Calculated properties

## CoGaGe (space group F-43m), (110) facet, 9.8 Å thin film
r2SCAN meta-GGA results
nearest-neighbor distance averaged over all atoms: 2.391 Å
extent of the slab's atomic coordinates along the surface normal: 7.900 Å
shortest interatomic distance: 2.371 Å

## ZnInGeAs3 (space group Cm), (010) facet, 6.1 Å thin film
HSE06 hybrid DFT results
theoretical band gap Eg: 0.7 eV

## Hf2CSb (space group R-3m), N_C defect, site fraction 1/7
r²SCAN+SOC results
density of states N(E) averaged over approximately EF ± 0.4 eV: 0.486 states/eV per atom

## Ti2Mn2Rh2GaAl (space group P-4m2), V_Ti^0 defect (site 1 of 2), 32-atom host supercell, chemical potentials taken from the elemental phases
r2SCAN meta-GGA results
remark: doubtful: the cells may be in different spin or electronic states, so their differences needn't come from the stated change
formation enthalpy: -0.4 eV

## CoPtCu4 (space group P-3m1)
optPBE-vdW results
remark: doubtful: it includes the strain energy of another functional's geometry
heat of formation: 0.0 eV/atom

## TaNbSn4 (space group I422)
SOGGA results
density of states N(E) averaged over approximately EF ± 0.4 eV: 0.577 states/eV per atom
ΔE_mix vs. I4/mcm TaSn2 and I4/mcm NbSn2: -1.426 meV atom⁻¹

## CaAg2TeSe4 (space group Imma), V_Ag^0 defect (site 2 of 2), 32-atom supercell
DFT-LDA results
density of states N(E) averaged over approximately EF ± 0.4 eV: 0.512 states/eV per atom

## Au8Ag, slab model of the (110) surface, approx. thickness: 12 Å, orientation: {100} (parent cubic basis)
r2SCAN meta-GGA results
theoretical band gap Eg: 0.0 eV